Simulation summary

1. hydroxyl-covered monoclinic HfO2(001) with a bridging OH density of 7.6 × 10¹⁴ cm⁻², O atom (in C9H21O3Ti; bonded to C and Ti, and to Hf of the surface) of the adsorbed product of the step O-H* + Ti(OiPr)4 → O-Ti(OiPr)3* + iPrOH, adsorbate coverage of 0.95 per nm²: r2SCAN+rVV10 (remark: the product may have lower forms) bonded O–C distance 1.45 Å, bonded O–Ti distance 1.95 Å, O–Hf bond length to the surface 2.24 Å, perpendicular height above the outermost heavy atom of the adsorbate-free substrate 0.9 Å
2. pristine palladium (111) substrate, O atom (in CO; bonded to C) of reacted W(CO)6 (split into C5O5W (on Pd) and CO (on Pd)), adsorbate coverage of 0.95 per nm²: r2SCAN+rVV10 (remark: other products may be lower) bonded O–C distance 1.17 Å, perpendicular height above the outermost heavy atom of the adsorbate-free substrate 2.6 Å
3. pristine tantalum (110) substrate, O atom (bonded to C; one of 2 alike) of intact adsorbed Mo(CO)6, adsorbate coverage of 0.81 per nm²: r2SCAN+rVV10 bonded O–C distance 1.15 Å, perpendicular height above the outermost heavy atom of the adsorbate-free substrate 4.4 Å
4. am-SiO2 with a surface OH concentration of 4.1 per nm², O atom (in C2H7O3Si; bonded to C and Si; accepting an H bond from O) of the adsorbed product of the step O-Si(OMe)3* + H2O → O-Si(OH)(OMe)2* + MeOH (earlier: Si(OMe)4 binds at O-H and loses OMe as MeOH), adsorbate coverage of 0.69 per nm²: r2SCAN+rVV10 (remark: one small patch, and a learned potential made the glass; the surface is metastable, as it has a lower form; the product may have lower forms) bonded O–C distance 1.43 Å, bonded O–Si distance 1.64 Å, length of the hydrogen bond accepted from oxygen, measured between H and the acceptor 1.66 Å, perpendicular height above the outermost heavy atom of the adsorbate-free substrate 0.0 Å
5. hydroxyl-covered monoclinic ZrO2(-111) with a bridging OH density of 4.5 × 10¹⁴ cm⁻², O atom (in C12H10Co2O6; bonded to C, and to Zr of the surface) of reacted dicobalt hexacarbonyl tert-butylacetylene (rearranged), adsorbate coverage of 0.75 per nm²: r2SCAN+rVV10 (remark: other products may be lower) bonded O–C distance 1.24 Å, O–Zr bond length to the surface 2.20 Å, perpendicular height above the outermost heavy atom of the adsorbate-free substrate 0.8 Å
6. pristine tungsten (110) substrate, O atom (in C4O4W; bonded to C, and to 2 W of the surface) of the adsorbed product of the step W(CO)5* → W(CO)4* + CO* (earlier: W(CO)6 dissociates at its bond to CO), adsorbate coverage of 0.88 per nm²: r2SCAN+rVV10 (remark: the product may have lower forms) bonded O–C distance 1.39 Å, shortest O–W bond length to the surface 2.09 Å, longest adsorbate–surface O–W bond 2.34 Å, perpendicular height above the outermost heavy atom of the adsorbate-free substrate 1.8 Å
7. bare Ge(100) in the p(2×2) buckled-dimer reconstruction, O atom (bonded to C and Si, and to Ge of the surface) of intact adsorbed Si(OEt)4, adsorbate coverage of 0.78 per nm²: r2SCAN+rVV10 bonded O–C distance 1.47 Å, bonded O–Si distance 1.68 Å, O–Ge bond length to the surface 2.11 Å, perpendicular height above the outermost heavy atom of the adsorbate-free substrate 1.2 Å
8. pristine Cu2O(111), O atom (in C2F3O2; bonded to C, and to Cu of the surface) of reacted CF3COOH (split into C2F3O2 (on Cu) and H (on O)), adsorbate coverage of 0.81 per nm²: r2SCAN+rVV10 (remark: another termination may be more stable; the surface is metastable, as it has a lower form; includes a rearrangement of the slab; other products may be lower) bonded O–C distance 1.26 Å, O–Cu bond length to the surface 1.84 Å, perpendicular height above the outermost heavy atom of the adsorbate-free substrate 1.2 Å
9. pristine In0.5Ga0.5As(110), O atom (bonded to C, and to Ga of the surface; accepting an H bond from O) of intact adsorbed acetylacetone (enol), adsorbate coverage of 0.69 per nm²: r2SCAN+rVV10 (remark: the alloy is an ordered stand-in) bonded O–C distance 1.28 Å, O–Ga bond length to the surface 2.08 Å, length of the hydrogen bond accepted from oxygen, measured between H and the acceptor 1.54 Å, perpendicular height above the outermost heavy atom of the adsorbate-free substrate 1.0 Å
10. bare Ru(0001), O atom (bonded to C; one of 2 alike) of intact adsorbed dicobalt hexacarbonyl tert-butylacetylene, coverage 0.63 per nm²: r2SCAN+rVV10 (remark: partly dissociated, with a bond stretched by over 18%) bonded O–C distance 1.14 Å, perpendicular height above the outermost heavy atom of the adsorbate-free substrate 4.7 Å
11. distorted cubic TaN(100) without adsorbates, O atom (bonded to C; one of 2 alike) of intact adsorbed dicobalt hexacarbonyl tert-butylacetylene, adsorbate coverage of 0.65 per nm²: r2SCAN+rVV10 (remark: the thin slab distorts; the surface is metastable, as it has a lower form; a lower magnetic state wasn't used; partly dissociated, with a bond stretched by over 18%) bonded O–C distance 1.15 Å, perpendicular height above the outermost heavy atom of the adsorbate-free substrate 4.2 Å